Simulation summary

1. hydrogen–vacancy complex (one H in V_O) in amorphous InGaZnO₄ quenched at a rate of 270 K ps⁻¹, averaged over sites: DD-PBE0 (remark: a learned potential made the glass; not checked against measurements; in r2SCAN it would probably ionise first at some sites) lowest E_b, metal-bound H → OH, single hop, charge +1 1.40 eV, ΔE‡ of the lowest-barrier H hop among metals, defect charge +1 1.49 eV